Simulation summary

crystal	case	theory	remark	gallium-69 contact hyperfine constant [MHz]	⁶⁹Ga anisotropic hyperfine parameter b (A∥ = a + 2b) [MHz]
GaN (gallium nitride)	manganese-for-gallium substitution neighboring a phosphorus-for-nitrogen substitution (Mn_Ga–P_N), charge +1, spin 3/2, about Cs symmetry, nucleus: Ga with 3 N at 1.92 to 1.93 Å and 1 P at 2.25 Å, 3.72 Å from the atom with the most spin, mean of 2 alike	PBEsol on HSE06 geometries	the isotropic part lacks core polarization	14.7	2.30